Formula & System & Functional & Remark & Energy of the transition state relative to the neutral passivated site alone and HF in the gas [eV] \\
\hline
N3≡Ga• dangling bond near the SiO₂/Al₀.₂₅Ga₀.₇₅N polar-face interfaces & 0.6 Å into the Al0.25Ga0.75N from interface 1, the metal face, (0001), of Al0.25Ga0.75N against SiO2, total charge 0, reaction: among the atoms of Ga-H + HF, a step that breaks Ga-H and O-H and forms Al-F, Ga-O, Ga-O and H-H & HISS & one path at one site in one model; a more direct path may be much lower; may include a change elsewhere in the stack; more than one step, with one saddle converged; not checked against measurements & -0.34 \\
As dangling bond with one As, one Ga and one In back-bond near the Al₂O₃/As-terminated In₀.₅Ga₀.₅As(001) interface & 1.4 Å into the In0.5Ga0.5As from interface 2, the lower As-terminated (001) face of In0.5Ga0.5As against Al2O3, total charge 0, reaction: among the atoms of As-H + HF, a step that breaks As-H, As-H and Al-F and forms As-F and H-H & r²SCAN & one path at one site in one model; a more direct path may be much lower; more than one step, with one saddle converged; not checked against measurements & 0.47 \\